DFT results

compound  system  theory  remark  0 K thermochemical threshold energy [eV]
the gas-phase ion-pair formation e⁻ + Si(NEtMe)(OMe)2 → Si(OMe)2⁺ + NEtMe⁻ + e⁻  -  ωB97M-V//ωB97X-D3(BJ)  not checked against measurements  9.78
the gas-phase dissociative electron attachment e⁻ + Si(allyl)F3 → SiF3 + allyl⁻  -  CCSD(T)//ωB97X-D3(BJ)  not checked against measurements  3.17
the gas-phase dissociative electron attachment e⁻ + Al(SiCl3)Cl2 → Al(SiCl3)Cl + Cl⁻  -  PBE0-D3(BJ)//ωB97X-D3(BJ)  not checked against measurements  1.28
gas-phase dissociative electron attachment e⁻ + BMe(OMe)2 → B(OMe)2 + CH3⁻  -  ωB97M-V//ωB97X-D3(BJ)  not checked against measurements  4.54
gas-phase dissociative electron attachment e⁻ + SbCl2(NHMe) → SbCl(NHMe) + Cl⁻  -  r2SCAN-D4//ωB97X-D3(BJ)  not checked against measurements  -0.06
the gas-phase ion-pair formation e⁻ + GaMe2(OSiMe3) → GaMe2⁺ + OSiMe3⁻ + e⁻  -  r2SCAN-D4//ωB97X-D3(BJ)  not checked against measurements  7.88
gas-phase dissociative electron attachment e⁻ + MgCl(NEt2) → Mg(NEt2)⁻ + Cl  -  B2GP-PLYP-D3(BJ)//ωB97X-D3(BJ)  not checked against measurements  3.90
gas-phase dissociative electron attachment e⁻ + SnMe(CF3) → Sn(CF3) + CH3⁻  -  PBE0-D3(BJ)//ωB97X-D3(BJ)  not checked against measurements  2.44
the gas-phase dissociative ionization e⁻ + 1,4-C6H4(NH2)2 → C6H6N (SMILES Nc1cc[c]cc1) + NH2⁺ + 2 e⁻  parent molecule: 1,4-diaminobenzene  CCSD(T)//ωB97X-D3(BJ)  -  15.49
gas-phase EI fragmentation pathway MnCl2 + e⁻ → MnCl + Cl⁺ + 2e⁻  -  B2GP-PLYP-D3(BJ)//ωB97X-D3(BJ)  not checked against measurements  17.36
the gas-phase ion-pair formation e⁻ + SiMe2Cl → SiMeCl⁺ + CH3⁻ + e⁻  -  PBE0-D3(BJ)//ωB97X-D3(BJ)  not checked against measurements  11.01
gas-phase dissociative ionization e⁻ + Ir(C5Me5)(CO) → Ir(CO)⁺ + C5Me5 + 2 e⁻  -  r2SCAN-D4//ωB97X-D3(BJ)  not checked against measurements; a ground state's spin is unsure  12.05
Cl-loss channel forming SnH3⁻ in DEA to gaseous SnH3Cl  -  B2GP-PLYP-D3(BJ)//ωB97X-D3(BJ)  not checked against measurements  2.10
I⁻ formation from gaseous FeI2(CO)3 by electron-induced ion-pair dissociation, leaving FeI(CO)3⁺  -  B2GP-PLYP-D3(BJ)//ωB97X-D3(BJ)  not checked against measurements; a ground state's spin is unsure  6.47
the gas-phase dissociative ionization e⁻ + Mo(CO)5(OH2) → Mo(CO)4(OH2) + CO⁺ + 2 e⁻  -  ωB97M-V//ωB97X-D3(BJ)  not checked against measurements  15.57
electron-impact dissociative attachment of VO2 gas forming VO and O⁻  -  CCSD(T)//ωB97X-D3(BJ)  not checked against measurements; some of this molecule's thresholds have a large triples correction  4.34
the gas-phase ion-pair formation e⁻ + GeH2(OMe2) → GeH2⁻ + Me2O⁺ + e⁻  -  CCSD(T)//ωB97X-D3(BJ)  not checked against measurements  9.55
the gas-phase dissociative electron attachment e⁻ + MoO2ClI → MoO2I + Cl⁻  -  r2SCAN-D4//ωB97X-D3(BJ)  not checked against measurements  0.82
gas-phase dissociative electron attachment e⁻ + InMe2Et → InMe2 + C2H5⁻  -  r2SCAN-D4//ωB97X-D3(BJ)  not checked against measurements  2.60
O-loss channel forming TiCl⁻ in DEA to gaseous TiOCl  -  B2GP-PLYP-D3(BJ)//ωB97X-D3(BJ)  not checked against measurements  6.03
the gas-phase dissociative electron attachment e⁻ + Ta(NtBu)(NMe2)3 → Ta(NtBu)(NMe2)2⁻ + NMe2  -  ωB97M-V//ωB97X-D3(BJ)  not checked against measurements  3.47
the gas-phase dissociative electron attachment e⁻ + VO(OMe) → VO⁻ + OCH3  -  B2GP-PLYP-D3(BJ)//ωB97X-D3(BJ)  not checked against measurements; spin-contaminated  3.04
gas-phase dissociative electron attachment e⁻ + C6H5I → Ph⁻ + I  parent molecule: iodobenzene  PBE0-D3(BJ)//ωB97X-D3(BJ)  not checked against measurements  1.94
the gas-phase dissociative ionization e⁻ + Ru(CO)4(NCMe) → Ru(CO)4⁺ + MeCN + 2 e⁻  NCMe: acetonitrile  r2SCAN-D4//ωB97X-D3(BJ)  not checked against measurements  8.66
gas-phase dissociative electron attachment e⁻ + LaCl2(OiPr) → LaCl2⁻ + OiPr  -  B2GP-PLYP-D3(BJ)//ωB97X-D3(BJ)  not checked against measurements  3.79
the gas-phase dissociative electron attachment e⁻ + W(O)Me → WO + CH3⁻  -  r2SCAN-D4//ωB97X-D3(BJ)  not checked against measurements; a ground state's spin is unsure  3.13
gas-phase dissociative ionization e⁻ + Ir(Me-amd)(C2H4) → Ir(Me-amd)⁺ + C2H4 + 2 e⁻  Me-amd: N,N'-dimethylacetamidinato  PBE0-D3(BJ)//ωB97X-D3(BJ)  not checked against measurements  8.66
F⁻ formation from gaseous TaFCl by electron-induced ion-pair dissociation, leaving TaCl⁺  -  B2GP-PLYP-D3(BJ)//ωB97X-D3(BJ)  not checked against measurements; a ground state's spin is unsure  10.73
the gas-phase dissociative electron attachment e⁻ + InBr3(SMe2) → InBr2(SMe2)⁻ + Br  -  B2GP-PLYP-D3(BJ)//ωB97X-D3(BJ)  not checked against measurements  0.54
gas-phase ion-pair formation e⁻ + MoO(Me-amd) → Mo(Me-amd)⁺ + O⁻ + e⁻  Me-amd: N,N'-dimethylacetamidinato  r2SCAN-D4//ωB97X-D3(BJ)  not checked against measurements  11.02
electron-impact dissociative attachment of CH2ClCH2Cl gas forming CH2ClCHCl and H⁻  parent molecule: 1,2-dichloroethane  CCSD(T)//ωB97X-D3(BJ)  not checked against measurements  3.42
gas-phase dissociative electron attachment e⁻ + AlH3(NMe3) → AlH3⁻ + NMe3  -  PBE0-D3(BJ)//ωB97X-D3(BJ)  not checked against measurements  0.88